At the DFT-PBEsol level, Ge3SiO8 (space group No. 10) shows a formation energy from the elements of -1.99 eV atom⁻¹.
According to DFT-r2SCAN, Ir2Rh7 (space group No. 162) has a formation energy from the elements of -0.01 eV atom⁻¹.
At the DFT-HSE06 level, Pt3Cu7 (space group No. 12) (remark: doubtful: it includes the strain energy of another functional's geometry) shows a formation energy from the elements of -0.18 eV atom⁻¹.
According to PET-OMat-S (machine-learned potential), MnPt2Sn4 (space group No. 166) has a formation energy from the elements of -0.36 eV atom⁻¹.
According to MACE-MPA-0+D3(BJ) (machine-learned potential), YLuZn2P2O2 (space group No. 10) has a formation energy from the elements of -1.98 eV atom⁻¹.
According to SOGGA11, Hf3Ti3VN7 (space group R3m) (remark: doubtful: it includes the strain energy of another functional's geometry) has a formation energy from the elements of -1.66 eV atom⁻¹.
According to r2SCAN+SOC, Ba2MgP2 (space group Cmc21) (remark: doubtful: it includes the strain energy of another functional's geometry) has a formation energy from the elements of -1.20 eV atom⁻¹.
According to DFT-PBEsol, NpTe (space group Fm-3m) (remark: doubtful) has a formation energy from the elements of -0.32 eV atom⁻¹.
At the r2SCAN+SOC level, Zr2SeTe3 (space group No. 164) (remark: doubtful: it includes the strain energy of another functional's geometry) shows a formation energy from the elements of -1.18 eV atom⁻¹.
At the DFT-HSE06 level, TiCu4Al (space group No. 65) (remark: doubtful: it includes the strain energy of another functional's geometry) shows a formation energy from the elements of -0.18 eV atom⁻¹.
According to DFT-PBEsol, In8GaSi (space group No. 1) has a formation energy from the elements of 0.09 eV atom⁻¹.
At the DFT-r2SCAN level, Fe3Pt2Pd2Ni3 (space group No. 99) (remark: doubtful: it includes the strain energy of another functional's geometry) shows a formation energy from the elements of -0.10 eV atom⁻¹.
According to GAM, K4FeOsRu2O12 (space group R3m) (remark: doubtful: it includes the strain energy of another functional's geometry) has a formation energy from the elements of -0.94 eV atom⁻¹.
According to WC, Mg2Zn3Se5 (space group No. 119) (remark: doubtful: it includes the strain energy of another functional's geometry) has a formation energy from the elements of -0.86 eV atom⁻¹.
At the DFT-HSE06 level, Mg2ZnCd2HgTe6 (space group No. 8) shows a formation energy from the elements of -0.68 eV atom⁻¹.
At the DFT-r2SCAN level, Cu3NiAl4 (space group No. 123) shows a formation energy from the elements of -0.33 eV atom⁻¹.